Calculated properties

Bi3Ca4Ba2F2 (I4/mmm, #139), point defect V_Bi× (8-fold site), 33-atom cell, chemical potentials of the pure elements; r²SCAN+SOC (remark: doubtful: it includes the strain energy of another functional's geometry); ΔEf 4.08 eV
K2Cu3Se4O12 (P-1), neutral Cu vacancy (site 1 of 2), 42-atom cell, from the pure elements; r²SCAN+D4 (remark: doubtful: it includes the strain energy of another functional's geometry); ΔEf 2.98 eV
ordered InP0.5Sb0.5 (Amm2, #38); DFT-LDA; average DOS within approximately ±0.4 eV of the Fermi level 0.397 states/eV per atom
Pb12Mg3Te2S10Se3 (Cm, #8), middle dopant pair; r2SCAN meta-GGA; pair association energy (negative favors association) -0.028 eV